Computed values

Task: estimate the LAK on r2SCAN geometries result for an In atom (bonded to 5 O; to 4 O without the defect; 3.40 Å from the defect) at an O vacancy holding one H (charge +1; as H on metal; the missing O was bonded to 2 In, 1 Ga and 1 Zn; nearest metals Ga at 1.8 Å, Zn at 2.1 Å, In at 2.2 Å, In at 2.5 Å and In at 3.4 Å) in amorphous In-Ga-Zn oxide (In:Ga:Zn = 3:2:1) (remark: such values missed their lab check, which had only other elements; a learned potential made the glass; the sign means little, as η is near 1).
Answer: QCC C_Q for In-115 310 MHz

Q: What does r2SCAN with semicore states give for an In atom (bonded to 6 O at 2.10 to 2.48 Å) in amorphous oxide with a metal composition of In:Ga:Zn = 4:1:1 (defect-free, quenched sample 5) (remark: such values missed their lab check, which had only other elements; a learned potential made the glass; the sign means little, as η is near 1)?
A: The QCC C_Q for In-115 is 184 MHz.

Q: What does LAK on r2SCAN geometries give for an In atom (bonded to 5 O; 2.89 Å from the defect) at interstitial H (charge +1; as a hydroxyl; nearest metals Zn at 2.5 Å, In at 2.8 Å, In at 2.9 Å, In at 2.9 Å and In at 3.0 Å) in amorphous oxide with a metal composition of In:Ga:Zn = 10:1:1 (remark: such values missed their lab check, which had only other elements; a learned potential made the glass)?
A: The QCC C_Q for In-115 is 279 MHz.

Task: estimate the r2SCAN result for an In atom (bonded to 6 O; 2.57 Å from the defect) at interstitial H (charge -1; as a hydroxyl; nearest metals In at 2.5 Å, In at 2.6 Å, In at 2.6 Å, In at 2.8 Å and In at 2.9 Å) in amorphous ternary oxide containing indium and zinc in a mole ratio of 5 to 1 (remark: such values missed their lab check, which had only other elements; a learned potential made the glass; it may ionize in a larger cell; metals trap two of the electrons, and in HSE06 such forms are almost never as stable as charge +1).
Answer: QCC C_Q for In-115 241 MHz and electric field gradient asymmetry parameter 0.48